[scalar-relativistic PBE0] an isolated pair of neutral Ir and Pt atoms, lowest electronic state found, classical scattering by the repulsive part of the potential, by centre-of-mass energy (remark: not checked against measurements): momentum transfer cross-section σ_mt at a collision energy of 100 eV = 5.40 Å², momentum transfer cross-section σ_mt at a collision energy of 300 eV = 3.69 Å², momentum transfer cross-section σ_mt at a collision energy of 1000 eV = 2.25 Å², momentum transfer cross-section σ_mt at a collision energy of 3000 eV = 1.33 Å²